Relaxed structures from a DFT study of the B20 CoSi(001) / 7 atomic planes of N-terminated rock-salt TaN(111) / B20 CoSi(001) junction

They can include metastable forms and reference structures, such as a clean host or a free molecule. Learned potentials proposed many of the starting structures, and made any amorphous part.

The stack (Co100N48Si100Ta36), relaxed in r2SCAN under constraints:
284
Lattice="6.2043 0 0 -3.1022 15.7141 0 0 0 44" pbc="T T F"
Co 0.514 0.257 5.185
Si -0.456 2.484 5.234
Co 3.616 3.4 5.185
Si 2.646 5.627 5.234
Co 0.514 6.543 5.185
Si -0.456 8.77 5.234
Co 3.616 9.686 5.185
Si 2.646 11.913 5.234
Co 0.514 12.829 5.185
Si -0.456 15.055 5.234
Co 4.269 0.913 6.096
Si 2.068 1.9 6.052
Co 1.167 4.056 6.096
Si 5.17 5.043 6.052
Co 4.269 7.199 6.096
Si 2.068 8.185 6.052
Co 1.167 10.341 6.096
Si -1.035 11.328 6.052
Co -1.935 13.484 6.096
Si 2.068 14.471 6.052
Co 2.071 0.002 7.364
Si -0.061 0.918 7.413
Co 5.173 3.145 7.364
Si 3.041 4.061 7.413
Co 2.071 6.288 7.364
Si -0.061 7.204 7.413
Co -1.031 9.431 7.364
Si 3.041 10.347 7.413
Co 2.071 12.573 7.364
Si -0.061 13.489 7.413
Si 3.62 1.503 8.231
Si 0.518 4.645 8.231
Si 3.62 7.788 8.231
Si 0.518 10.931 8.231
Si -2.585 14.074 8.231
Co 1.418 2.489 8.275
Co 4.52 5.632 8.275
Co 1.418 8.775 8.275
Co -1.684 11.918 8.275
Co 1.418 15.061 8.275
Co 0.509 0.255 9.546
Co 0.505 6.554 9.544
Si -0.46 2.491 9.592
Co 3.614 3.413 9.553
Si 2.646 5.637 9.587
Si -0.457 8.776 9.608
Co 3.619 9.689 9.556
Si 2.643 11.907 9.607
Co 0.51 12.823 9.554
Si -0.461 15.05 9.59
Co 4.268 0.915 10.43
Si 2.073 1.903 10.397
Co 1.165 4.065 10.431
Si 5.166 5.062 10.422
Si 2.077 8.2 10.413
Si -1.032 11.314 10.412
Co -1.945 13.479 10.443
Si 2.065 14.46 10.404
Co 4.276 7.212 10.469
Co 1.166 10.342 10.464
Co 2.075 0.007 11.701
Co 5.185 3.174 11.714
Co 2.091 6.327 11.678
Co 2.049 12.561 11.748
Si -0.075 0.921 11.772
Si 3.037 4.112 11.79
Si -0.041 7.209 11.787
Co -1.034 9.42 11.76
Si 3.031 10.323 11.818
Si -0.081 13.495 11.788
Si 3.632 1.511 12.557
Co 1.414 2.484 12.57
Si 0.571 4.667 12.564
Co 4.513 5.674 12.647
Si 0.518 10.936 12.618
Co -1.707 11.904 12.581
Si -2.607 14.065 12.573
Co 1.409 15.05 12.585
Si 3.606 7.743 12.668
Co 1.463 8.788 12.671
Co 0.546 0.222 13.86
Co 3.582 3.415 13.873
Co 0.659 6.536 13.899
Si -0.402 8.73 13.94
Si -0.46 2.468 14.004
Co 3.594 9.575 14.016
Co 0.498 12.836 13.977
Si 2.606 11.917 14.078
Si -0.408 15.053 14.093
Si 2.089 1.802 14.636
Si 5.195 4.849 14.606
Si -1.148 11.31 14.632
Co 4.334 0.851 14.699
Co 1.063 4.023 14.684
Si 2.707 5.589 14.72
Co -1.996 13.476 14.71
Si 2.1 14.455 14.754
Co 4.487 7.105 14.924
Co 1.078 10.329 14.891
Si 2.073 8.176 15.004
Ta 0.45 6.242 16.4
Ta -1.063 9.441 16.438
Ta 0.292 1.36 16.609
Ta 0.315 12.3 16.558
N -1.121 7.462 16.826
Ta 3.453 11.939 16.759
Ta 3.41 1.429 16.913
N 1.766 7.763 16.907
N 0.649 10.342 16.991
Ta 3.35 6.565 17.155
N 3.593 10.092 17.433
N 5.021 2.362 17.492
N -1.275 12.952 17.495
N 1.905 12.992 17.45
N 1.741 2.304 17.589
N 0.348 4.835 17.709
N 0.307 15.42 17.734
N -2.768 15.486 17.701
N 3.436 4.786 17.817
Ta 1.904 9.287 18.559
Ta 5.044 4 18.675
Ta 1.885 14.688 18.664
Ta 1.881 3.862 18.873
Ta -1.288 14.605 18.882
N 3.375 8.218 19.659
N 0.39 8.307 19.66
N 1.879 10.964 19.712
N 3.336 13.655 19.948
N 0.277 3.092 20.014
N 1.855 5.574 20.037
N -1.244 11.058 20.045
N 0.372 13.696 20.024
N 1.944 0.487 20.091
N 3.445 3.049 20.093
N 4.969 5.574 20.159
N 4.951 0.398 20.256
Ta -1.177 7.576 20.687
Ta 3.451 10.026 20.9
Ta 0.273 10.081 20.908
Ta 1.907 12.523 20.923
Ta 1.869 7.292 21.037
Ta -1.258 12.767 21.065
Ta 1.723 2.102 21.242
Ta 5.042 2.198 21.205
Ta -2.719 15.382 21.344
Ta 3.378 4.802 21.39
Ta 0.325 4.856 21.373
Ta 0.255 15.27 21.5
N -1.183 9.129 22.207
N 1.848 9.252 22.218
N 3.533 6.668 22.26
N 0.373 11.804 22.31
N 3.346 11.797 22.325
N 0.211 6.718 22.353
N 3.436 1.383 22.594
N 5.048 3.865 22.587
N -1.457 14.287 22.618
N 1.919 14.45 22.605
N 1.683 3.817 22.667
N 0.226 1.394 22.756
Ta 3.437 8.293 23.513
Ta -1.249 10.897 23.519
Ta 1.879 5.801 23.614
Ta 4.874 5.753 23.658
Ta 0.246 13.627 23.694
Ta 1.881 0.376 23.767
Ta 3.375 3.322 23.829
Ta 0.349 8.237 23.782
Ta 1.851 10.876 23.755
Ta 4.884 0.503 24.12
Ta 3.382 13.495 24.075
Ta 0.357 3.133 24.301
N 3.449 10.072 24.517
N -1.26 7.58 24.628
N 0.285 10.05 24.671
N 1.768 12.562 24.665
N 4.865 2.282 24.831
N 0.248 5.08 24.849
N 2.001 7.655 24.81
N -1.279 12.477 24.803
N 3.419 5.023 24.93
N 0.238 15.211 24.967
N -2.834 15.277 25.003
N 1.988 2.231 25.148
Si -0.132 4.982 26.636
Si 2.602 7.928 26.566
Co -2.216 12.467 26.634
Co 3.808 5.799 26.696
Co 0.642 9.313 26.7
Si 2.981 14.643 26.722
Si 2.875 1.863 26.803
Co 0.777 2.802 26.823
Co 0.745 15.475 26.767
Si -0.205 11.393 26.936
Si -1 7.667 27.334
Si 5.325 1.392 27.539
Si 2.279 10.869 27.456
Si 2.183 4.5 27.58
Co -1.845 9.821 27.626
Si -0.848 14.017 27.578
Co 4.423 3.502 27.701
Co 1.216 6.607 27.712
Co 1.353 13.012 27.669
Co 1.329 0.409 27.801
Co 2.173 8.894 28.802
Si 0.089 3.52 28.948
Co -0.937 5.767 28.853
Si 3.155 6.657 28.88
Si 0.046 9.789 28.908
Si 3.206 12.975 28.914
Co 2.216 15.202 28.916
Si 3.21 0.388 28.989
Co 2.236 2.619 28.957
Co -0.908 12.067 28.951
Si 3.709 10.401 29.727
Si 0.632 0.998 29.82
Co 4.644 1.967 29.848
Si 3.749 4.139 29.771
Co 1.507 5.101 29.829
Si 0.591 7.272 29.75
Co -1.612 8.236 29.766
Co 1.529 11.379 29.782
Si 0.66 13.559 29.776
Co -1.566 14.528 29.848
Co 0.632 2.898 31.112
Si -0.355 5.124 31.125
Co 3.725 6.043 31.071
Si 2.742 8.256 31.097
Co 0.622 9.172 31.064
Si -0.34 11.384 31.127
Co 3.729 12.302 31.085
Si 2.768 14.528 31.144
Co 0.646 15.452 31.116
Si 2.768 1.97 31.154
Si -0.932 7.675 31.927
Si 2.18 10.808 31.93
Co 1.283 0.398 32.003
Si 5.291 1.394 31.967
Co 4.383 3.556 31.995
Si 2.185 4.541 31.951
Co 1.273 6.697 31.979
Co -1.831 9.821 31.975
Co 1.282 12.959 31.99
Si -0.911 13.952 31.957
Si 3.159 0.404 33.312
Co 2.189 2.631 33.263
Si 0.057 3.547 33.312
Co -0.913 5.774 33.263
Si 3.159 6.69 33.312
Co 2.189 8.917 33.263
Si 0.057 9.833 33.312
Co -0.913 12.059 33.263
Si 3.159 12.975 33.312
Co 2.189 15.202 33.263
Si 0.636 0.989 34.13
Si 3.738 4.131 34.13
Si 0.636 7.274 34.13
Si 3.738 10.417 34.13
Si 0.636 13.56 34.13
Co 4.638 1.975 34.174
Co 1.536 5.118 34.174
Co -1.567 8.261 34.174
Co 1.536 11.404 34.174
Co -1.566 14.547 34.174
Co 0.632 2.886 35.442
Co 3.734 6.029 35.442
Co 0.632 9.172 35.442
Co 3.733 12.315 35.442
Co 0.632 15.457 35.442
Si 2.764 1.97 35.491
Si -0.338 5.113 35.491
Si 2.764 8.256 35.491
Si -0.338 11.399 35.491
Si 2.764 14.541 35.491
Si 5.288 1.386 36.309
Si 2.185 4.529 36.309
Si -0.917 7.671 36.309
Si 2.185 10.814 36.309
Si -0.917 13.957 36.309
Co 1.285 0.399 36.353
Co 4.387 3.542 36.353
Co 1.285 6.685 36.353
Co -1.818 9.827 36.353
Co 1.285 12.97 36.353

The stack (Co100N48Si100Ta36), relaxed in r2SCAN under constraints:
284
Lattice="6.2043 0 0 -3.1022 15.7141 0 0 0 44" pbc="T T F"
Co 0.514 0.257 5.122
Co 3.616 3.4 5.122
Co 0.514 6.543 5.122
Co 3.616 9.686 5.122
Co 0.514 12.829 5.122
Si -0.456 2.484 5.171
Si 2.646 5.627 5.171
Si -0.456 8.77 5.171
Si 2.646 11.913 5.171
Si -0.456 15.055 5.171
Co 4.269 0.913 6.033
Si 2.068 1.9 5.989
Co 1.167 4.056 6.033
Si 5.17 5.043 5.989
Co 4.269 7.199 6.033
Si 2.068 8.185 5.989
Co 1.167 10.341 6.033
Si -1.035 11.328 5.989
Co -1.935 13.484 6.033
Si 2.068 14.471 5.989
Co 2.071 0.002 7.301
Co 5.173 3.145 7.301
Co 2.071 6.288 7.301
Co -1.031 9.431 7.301
Co 2.071 12.573 7.301
Si -0.061 0.918 7.35
Si 3.041 4.061 7.35
Si -0.061 7.204 7.35
Si 3.041 10.347 7.35
Si -0.061 13.489 7.35
Si 3.62 1.503 8.168
Co 1.418 2.489 8.212
Si 0.518 4.645 8.168
Co 4.52 5.632 8.212
Si 3.62 7.788 8.168
Co 1.418 8.775 8.212
Si 0.518 10.931 8.168
Co -1.684 11.918 8.212
Si -2.585 14.074 8.168
Co 1.418 15.061 8.212
Co 0.51 0.255 9.49
Si -0.458 2.482 9.53
Co 3.614 3.403 9.489
Si 2.645 5.628 9.527
Co 0.516 6.554 9.486
Si -0.458 8.782 9.529
Co 3.613 9.692 9.492
Si 2.642 11.919 9.544
Co 0.512 12.83 9.493
Si -0.46 15.052 9.534
Si 2.069 1.893 10.345
Si 5.174 5.047 10.342
Si 2.067 8.195 10.345
Si -1.035 11.332 10.344
Co 4.269 0.911 10.375
Co 1.166 4.058 10.378
Co 4.268 7.21 10.38
Co 1.163 10.351 10.393
Co -1.946 13.486 10.389
Si 2.068 14.466 10.351
Co 2.079 -0.001 11.658
Si -0.072 0.919 11.73
Co 5.181 3.157 11.65
Si 3.036 4.061 11.713
Co 2.095 6.303 11.651
Si -0.056 7.22 11.689
Co -1.035 9.443 11.664
Si 3.02 10.343 11.74
Co 2.051 12.572 11.696
Si -0.078 13.499 11.737
Si 3.633 1.491 12.513
Co 1.404 2.489 12.541
Si 0.528 4.635 12.524
Co 4.521 5.656 12.549
Si 3.626 7.811 12.519
Si 0.519 10.937 12.548
Co -1.708 11.917 12.522
Co 1.419 15.048 12.546
Co 1.441 8.788 12.578
Si -2.591 14.068 12.55
Co 0.55 0.233 13.831
Co 3.59 3.369 13.806
Co 0.534 6.531 13.761
Si 2.657 5.645 13.935
Si -0.416 8.766 13.853
Co 3.54 9.626 13.93
Co 0.503 12.808 13.927
Si -0.428 2.515 14.002
Si 2.601 11.902 13.995
Si -0.401 15.048 14.061
Si -1.153 11.242 14.544
Si 2.087 1.807 14.631
Si 5.099 4.877 14.634
Co 4.378 7.243 14.639
Co 4.349 0.86 14.659
Co 1.126 4.155 14.72
Co -1.97 13.443 14.717
Si 2.104 14.454 14.711
Co 1.048 10.284 14.844
Si 2.039 8.067 14.862
Ta 0.217 6.141 16.414
Ta -1.196 9.351 16.363
Ta 3.302 6.041 16.537
Ta 0.232 12.192 16.491
Ta 0.229 1.298 16.584
N 1.792 7.398 16.616
Ta 3.33 11.866 16.609
N -1.387 7.343 16.702
Ta 3.361 1.408 16.899
N 0.55 10.174 16.977
N -1.411 13.007 17.186
N 1.827 12.883 17.341
N 3.467 10.017 17.402
N 4.984 2.336 17.518
N -2.87 15.42 17.586
N 0.233 15.393 17.618
N 1.679 2.235 17.657
N 0.344 4.831 17.816
N 3.32 4.698 17.865
Ta 1.856 9.449 18.52
Ta 4.983 3.962 18.692
Ta -1.326 14.573 18.707
Ta 1.799 14.574 18.707
Ta 1.818 3.746 18.859
N 0.328 8.344 19.691
N 0.222 13.513 19.735
N 3.243 8.354 19.752
N 3.34 13.528 19.783
N 1.796 10.82 19.868
N 1.82 0.436 20.029
N 4.861 0.434 20.031
N 0.204 3.13 20.143
N 4.893 5.518 20.138
N -1.363 10.897 20.119
N 3.371 3.106 20.15
N 1.786 5.477 20.157
Ta -1.327 7.423 20.6
Ta 1.779 7.274 20.76
Ta -1.286 12.734 21.025
Ta 1.754 12.787 21.035
Ta 0.188 10.134 21.153
Ta 3.358 10.167 21.204
Ta 0.239 15.191 21.214
Ta -2.856 15.281 21.152
Ta 1.77 1.991 21.328
Ta 4.897 2.017 21.294
Ta 0.225 4.762 21.601
Ta 3.346 4.759 21.583
N 0.214 6.737 22.051
N 3.347 6.731 22.064
N -1.335 8.997 22.116
N 0.285 11.803 22.061
N 1.777 9.084 22.236
N 3.324 11.877 22.268
N 1.789 3.863 22.359
N 4.885 3.883 22.406
N -1.363 14.281 22.405
N 1.836 14.312 22.416
N 3.373 1.233 22.53
N 0.176 1.245 22.572
Ta 0.294 8.213 23.521
Ta 3.278 8.258 23.524
Ta 1.757 0.251 23.616
Ta 4.87 0.207 23.75
Ta 3.271 13.141 24.008
N -1.31 7.46 24.517
N 1.775 7.339 24.6
N 0.16 9.943 24.619
N -2.875 14.997 24.678
N 1.788 2.024 24.758
N 3.316 9.924 24.76
N 0.21 15.113 24.844
N 0.342 4.776 24.89
N 4.883 1.911 25.023
N 3.307 4.761 24.985
N 1.693 12.563 24.952
Ta 4.913 5.794 25.43
N -1.56 12.496 25.355
Ta 0.277 2.936 25.508
Ta 3.3 2.884 25.535
Ta 1.661 10.637 25.604
Ta -1.316 10.517 25.814
Ta 1.854 5.895 25.931
Ta 0.174 13.47 25.869
Co -2.009 12.549 27.455
Si 3.138 8.371 27.64
Si 3.166 14.72 27.648
Co 1.093 3.063 27.711
Si 0.024 5.321 27.733
Co 4.042 6.24 27.695
Co 1.052 9.355 27.689
Co 1.008 15.593 27.691
Si 0.182 11.498 27.753
Si 3.198 2.025 27.873
Si 5.68 1.529 28.324
Si -0.574 7.822 28.341
Si 2.64 10.967 28.302
Si 2.569 4.677 28.43
Co -1.446 9.949 28.418
Co 1.661 13.142 28.442
Si -0.606 14.141 28.384
Co 4.771 3.703 28.487
Co 1.638 6.864 28.545
Co 1.606 0.549 28.589
Co -0.597 5.966 29.817
Co 2.566 9.109 29.802
Si 0.414 9.989 29.835
Co -0.562 12.224 29.771
Si 3.521 13.134 29.763
Co 2.533 15.36 29.803
Si 3.507 0.529 29.866
Co 2.536 2.81 29.859
Si 0.394 3.724 29.854
Si 3.481 6.904 29.876
Si 4.088 4.316 30.646
Si 0.966 7.473 30.648
Si 4.102 10.601 30.615
Si 0.989 13.725 30.609
Si 0.954 1.161 30.666
Co 4.969 2.142 30.692
Co 1.861 5.303 30.709
Co -1.22 8.456 30.707
Co 1.903 11.576 30.651
Co -1.226 14.694 30.685
Co -2.119 12.49 31.949
Si 3.109 2.132 32.031
Co 0.963 3.062 31.984
Si 0.003 5.289 32.025
Co 4.075 6.208 31.979
Si 3.111 8.44 32.02
Co 0.978 9.36 31.978
Si 0.02 11.576 31.997
Si 3.112 14.701 32.011
Co 0.979 15.617 31.983
Si 5.624 1.559 32.831
Si 2.527 4.708 32.832
Si -0.572 7.856 32.834
Si 2.536 10.996 32.812
Si -0.572 14.124 32.823
Co 1.623 0.563 32.871
Co 4.727 3.715 32.874
Co 1.627 6.869 32.872
Co -1.469 10.015 32.867
Co 1.629 13.139 32.857
Co 2.537 2.807 34.144
Co -0.565 5.95 34.144
Co 2.537 9.093 34.144
Co -0.565 12.235 34.144
Co 2.537 15.378 34.144
Si 3.507 0.58 34.193
Si 0.405 3.723 34.193
Si 3.507 6.866 34.193
Si 0.405 10.009 34.193
Si 3.507 13.151 34.193
Si 0.984 1.165 35.011
Si 4.086 4.307 35.011
Si 0.984 7.45 35.011
Si 4.086 10.593 35.011
Si 0.984 13.736 35.011
Co 4.986 2.151 35.055
Co 1.884 5.294 35.055
Co -1.219 8.437 35.055
Co 1.884 11.58 35.055
Co -1.218 14.723 35.055
Co 0.98 3.062 36.323
Co 4.082 6.205 36.323
Co 0.98 9.348 36.323
Co -2.123 12.491 36.323
Co 0.98 15.633 36.323
Si 3.112 2.146 36.372
Si 0.01 5.289 36.372
Si 3.112 8.432 36.372
Si 0.01 11.575 36.372
Si 3.112 14.717 36.372
Co 1.633 0.575 37.234
Si 5.636 1.562 37.19
Co 4.735 3.718 37.234
Si 2.533 4.705 37.19
Co 1.633 6.861 37.234
Si -0.569 7.847 37.19
Co -1.47 10.003 37.234
Si 2.533 10.99 37.19
Co 1.633 13.146 37.234
Si -0.569 14.133 37.19

The stack (Co100N48Si100Ta36), relaxed in r2SCAN under constraints:
284
Lattice="6.2043 0 0 -3.1022 15.7141 0 0 0 44" pbc="T T F"
Co 0.514 0.257 5.185
Si -0.456 2.484 5.234
Co 3.616 3.4 5.185
Si 2.646 5.627 5.234
Co 0.514 6.543 5.185
Si -0.456 8.77 5.234
Co 3.616 9.686 5.185
Si 2.646 11.913 5.234
Co 0.514 12.829 5.185
Si -0.456 15.055 5.234
Co 4.269 0.913 6.096
Si 2.068 1.9 6.052
Co 1.167 4.056 6.096
Si 5.17 5.043 6.052
Co 4.269 7.199 6.096
Si 2.068 8.185 6.052
Co 1.167 10.341 6.096
Si -1.035 11.328 6.052
Co -1.935 13.484 6.096
Si 2.068 14.471 6.052
Co 2.071 0.002 7.364
Si -0.061 0.918 7.413
Co 5.173 3.145 7.364
Si 3.041 4.061 7.413
Co 2.071 6.288 7.364
Si -0.061 7.204 7.413
Co -1.031 9.431 7.364
Si 3.041 10.347 7.413
Co 2.071 12.573 7.364
Si -0.061 13.489 7.413
Si 3.62 1.503 8.231
Si 0.518 4.645 8.231
Si 3.62 7.788 8.231
Si 0.518 10.931 8.231
Si -2.585 14.074 8.231
Co 1.418 2.489 8.275
Co 4.52 5.632 8.275
Co 1.418 8.775 8.275
Co -1.684 11.918 8.275
Co 1.418 15.061 8.275
Co 0.517 6.549 9.545
Co 0.511 0.259 9.558
Si -0.457 2.482 9.601
Co 3.616 3.399 9.555
Si 2.647 5.621 9.587
Si -0.459 8.779 9.586
Co 3.612 9.693 9.55
Si 2.642 11.923 9.605
Co 0.512 12.835 9.556
Si -0.46 15.058 9.602
Si 2.068 1.894 10.417
Co 1.171 4.052 10.445
Si 5.177 5.039 10.404
Co 4.27 7.205 10.434
Si 2.068 8.19 10.401
Co 1.162 10.351 10.448
Si -1.036 11.335 10.401
Si 2.068 14.472 10.419
Co 4.269 0.916 10.45
Co -1.948 13.494 10.453
Co 2.078 0.007 11.733
Co 5.181 3.155 11.73
Co 2.095 6.292 11.708
Si -0.054 7.207 11.743
Co -1.039 9.438 11.712
Si -0.072 0.924 11.81
Si 3.041 4.049 11.788
Si 3.017 10.34 11.792
Co 2.051 12.576 11.755
Si -0.078 13.507 11.796
Si 3.634 1.498 12.601
Co 1.404 2.498 12.632
Si 0.534 4.632 12.592
Co 4.538 5.643 12.608
Si 3.625 7.799 12.564
Co 1.441 8.779 12.623
Si 0.518 10.933 12.59
Co -1.712 11.924 12.569
Si -2.588 14.073 12.623
Co 1.414 15.054 12.618
Co 0.531 6.527 13.823
Co 0.548 0.233 13.919
Co 3.595 3.382 13.915
Si 2.656 5.652 13.942
Si -0.425 8.727 13.87
Co 3.527 9.601 13.973
Si 2.595 11.894 14.033
Co 0.494 12.802 13.983
Si -0.414 2.517 14.118
Si -0.409 15.042 14.148
Si -1.165 11.204 14.562
Co 4.34 0.855 14.75
Si 2.072 1.821 14.723
Si 5.136 4.876 14.716
Co 4.357 7.214 14.695
Co 1.158 4.186 14.827
Co -1.974 13.42 14.804
Si 2.096 14.444 14.765
Si 2.04 8.02 14.94
Co 1.044 10.262 14.864
Ta -1.166 9.261 16.347
Ta 3.286 5.806 16.537
Ta 0.182 12.157 16.503
Ta 0.19 6.099 16.575
Ta 3.295 11.739 16.607
Ta 0.202 1.306 16.687
N 4.721 7.272 16.692
N 1.789 7.419 16.714
N 0.588 10.144 16.895
Ta 3.331 1.387 16.973
N -1.487 12.978 17.159
N 3.476 9.89 17.345
N 1.801 12.815 17.396
N 4.935 2.302 17.622
N -2.914 15.388 17.685
N 0.188 15.353 17.71
N 1.662 2.171 17.787
N 3.243 4.68 18.051
N 0.302 4.857 18.057
Ta 1.85 9.124 18.264
Ta 1.746 14.473 18.578
Ta 4.937 3.936 18.836
Ta -1.384 14.443 18.787
Ta 1.741 3.642 19.064
N 0.308 8.067 19.543
N 3.216 8.117 19.62
N 1.738 10.615 19.608
N 0.194 13.461 19.781
N -1.376 10.809 19.851
N 3.262 13.485 19.861
N 1.786 0.235 20.154
N 4.833 0.164 20.231
N 0.133 2.936 20.208
N 3.264 2.943 20.325
N 4.804 5.255 20.436
N 1.761 5.194 20.524
Ta -1.36 7.243 20.539
Ta 1.765 7.124 20.729
Ta 0.168 9.954 20.799
Ta 3.293 10 20.888
Ta -1.301 12.457 20.993
Ta 1.705 12.62 21.018
Ta 4.791 1.978 21.192
Ta -2.905 15.112 21.328
Ta 0.145 14.942 21.394
Ta 1.717 1.753 21.514
Ta 0.151 4.764 21.828
N -1.354 8.893 21.869
N 0.234 11.529 21.919
Ta 3.245 4.599 22.038
N 0.152 6.759 21.972
N 1.752 8.973 21.973
N 3.35 6.635 22.088
N 3.285 11.604 22.139
N -1.473 14.025 22.44
N 1.771 14.108 22.529
N 3.32 0.984 22.556
N 1.589 3.504 22.568
N 4.902 3.493 22.552
N 0.128 1.082 22.692
Ta 3.304 8.323 23.262
Ta 0.308 8.254 23.393
Ta 3.326 13.019 23.647
Ta 4.785 0.212 23.773
N 0.264 5.062 24.02
Ta 0.063 3.056 24.215
N 3.169 4.839 24.26
N 0.303 10.01 24.28
N 1.788 7.416 24.401
N 3.219 9.901 24.454
N -1.296 7.799 24.573
N 1.619 12.48 24.685
N 4.698 1.906 24.846
Ta 4.815 5.836 24.922
N 1.646 2.203 25.097
N -1.678 12.135 25.075
N -2.921 14.823 25.138
N 0.282 15.052 25.166
Ta 1.68 5.801 25.418
Ta -1.271 10.032 25.438
Ta 1.745 10.68 25.441
Ta 1.71 0.296 25.613
Ta 3.465 3.225 25.57
Ta 0.026 13.101 25.605
Si 2.945 14.288 26.924
Co 1.015 2.647 27.02
Si -0.253 4.761 27.046
Co -2.156 12.043 27.09
Co 3.832 5.74 27.201
Co 0.747 15.143 27.217
Si 2.978 7.914 27.267
Co 0.872 8.903 27.311
Si 0.001 11.062 27.419
Si 3.147 1.578 27.539
Si 5.538 1.081 27.882
Si -0.747 7.326 27.888
Si 2.312 4.245 27.95
Si 2.486 10.504 28.003
Co 1.521 12.706 27.98
Co 1.428 0.072 28.067
Co 4.606 3.231 28.102
Co 1.447 6.388 28.081
Co -1.608 9.454 28.058
Si -0.811 13.655 28.053
Si 0.248 3.265 29.348
Co -0.758 5.475 29.311
Si 3.342 12.68 29.345
Co 2.358 14.893 29.304
Si 3.323 0.041 29.443
Co 2.326 2.343 29.414
Si 3.318 6.405 29.41
Co 2.403 8.613 29.409
Si 0.252 9.5 29.433
Co -0.735 11.746 29.401
Si 0.764 0.692 30.211
Co 4.798 1.662 30.243
Si 3.903 3.847 30.198
Co 1.688 4.826 30.244
Si 0.784 6.978 30.204
Si 3.934 10.115 30.223
Co 1.733 11.11 30.23
Si 0.836 13.265 30.172
Co -1.389 7.956 30.277
Co -1.406 14.244 30.256
Co 0.789 2.6 31.53
Co 3.908 5.727 31.527
Co -2.299 12.026 31.523
Co 0.806 15.149 31.541
Si 2.934 1.672 31.584
Si -0.172 4.813 31.565
Si 2.943 7.948 31.594
Co 0.809 8.873 31.553
Si -0.149 11.096 31.582
Si 2.932 14.24 31.565
Co 1.449 0.1 32.426
Si 5.455 1.093 32.387
Co 4.553 3.243 32.424
Si 2.351 4.232 32.385
Co 1.452 6.383 32.431
Si -0.742 7.372 32.398
Co -1.643 9.532 32.438
Si 2.362 10.521 32.386
Co 1.458 12.67 32.419
Si -0.746 13.655 32.391
Co 2.364 2.333 33.705
Co -0.738 5.476 33.705
Co 2.364 8.619 33.705
Co -0.738 11.761 33.705
Co 2.364 14.904 33.705
Si 3.334 0.106 33.754
Si 0.232 3.249 33.754
Si 3.334 6.392 33.754
Si 0.232 9.535 33.754
Si 3.334 12.677 33.754
Si 0.811 0.691 34.572
Co 4.813 1.677 34.616
Si 3.913 3.833 34.572
Co 1.711 4.82 34.616
Si 0.811 6.976 34.572
Co -1.392 7.963 34.616
Si 3.913 10.119 34.572
Co 1.711 11.106 34.616
Si 0.811 13.262 34.572
Co -1.391 14.249 34.616
Si 2.939 1.672 35.933
Co 0.807 2.588 35.884
Si -0.163 4.815 35.933
Co 3.909 5.731 35.884
Si 2.939 7.958 35.933
Co 0.807 8.874 35.884
Si -0.163 11.101 35.933
Co -2.296 12.017 35.884
Si 2.939 14.243 35.933
Co 0.807 15.159 35.884
Co 1.46 0.101 36.795
Si 5.463 1.088 36.751
Co 4.562 3.244 36.795
Si 2.36 4.231 36.751
Co 1.46 6.387 36.795
Si -0.742 7.373 36.751
Co -1.643 9.529 36.795
Si 2.36 10.516 36.751
Co 1.46 12.672 36.795
Si -0.742 13.659 36.751
